r2SCAN+rVV10 predicts that the silver cadmium indium chloride AgCdInCl₆ (P-31c, No. 163) has a 5p-projected electron count per In site in the occupied bands of 1.4, a 3p-projected electron count per Cl site in the occupied bands of 5.5 and a DOS-weighted average of E − E_VBM over occupied Cl 3p states of -2.45 eV.
r2SCAN meta-GGA gives Hf₄ZnGeC₂ (P-6m2, No. 187) a 4p-projected electron count per Ge site in the occupied bands of 2.8, a barycentre of the filled part of the Ge 4p band referenced to the Fermi energy of -3.02 eV, a 2p-projected electron count per C site in the occupied bands of 3.3 and a barycentre of the filled part of the C 2p band referenced to the Fermi energy of -3.61 eV.